{"compound": "GaY2BN4", "space_group": "P3m1", "method": "PET-OMAD-S (machine-learned potential)", "remark": "without LO-TO splitting", "highest zone-center phonon frequency [cm⁻¹]": 1146}
{"compound": "cubic barium ruthenium tin oxide Ba2RuSnO6", "space_group": "No. 225", "method": "SevenNet-0 (machine-learned potential)", "remark": "without LO-TO splitting", "highest zone-center phonon frequency [cm⁻¹]": 689}